Computed values

VSn2O6 (space group C2/m) was studied in PBEsol, where its shear modulus (VRH average) equals 57.35 GPa, its Young's modulus E in the Hill approximation equals 151.1 GPa, its maximum zone-centre phonon frequency ω_max of the modelled cell equals 749.1 cm⁻¹, its max. atomic spin moment ms equals 0.843 Bohr magnetons, its mixing energy relative to SnO2 and VO2 in the C2/m structure equals 58.73 meV per atom and its isotropic Poisson ratio (VRH) equals 0.318.